triclinic CaGe2O5, biaxially strained by -0.75% in the (001) plane by DFT (PBEsol) => energy relative to the unstrained structure 1.080 meV per atom, ⟨σ∥⟩ (tension positive) -1.952 GPa
ZnZrPd2 (space group P63/mmc) by r2SCAN meta-GGA => crystallographic density Dx 9.056 g/cm³, mean nearest-neighbor separation 2.644 Å, a-axis lattice constant 4.279 Å, lattice constant c 8.544 Å, mean bond length between the Zn site and its 6 nearest neighbours 2.582 Å
C18H14O2Se2 (space group P-1) by HSE06+D3 => calculated minimum direct energy gap 1.699 eV
SrMnSO6 (space group P312) by SevenNet-l3i5 (machine-learned potential) => atomic volume 12.3 Å3/atom